Calculated properties

SCAN+rVV10 run on NaH2I (P21/m, no. 11) finished: calculated smallest valence-to-conduction band gap at the same k-point = 5.256 eV
DFT (r2SCAN) run on Al5Cu2Ta (I4/mmm, no. 139), pressure: 6 GPa finished: density of states N(E) averaged over approximately E_F ± 0.2 eV = 0.330 states/eV per atom, G_H = 53.27 GPa, E_VRH = 143.5 GPa, elastic stiffness constant C11 = 253.0 GPa, elastic stiffness constant C12 = 86.55 GPa, elastic stiffness constant C13 = 153.3 GPa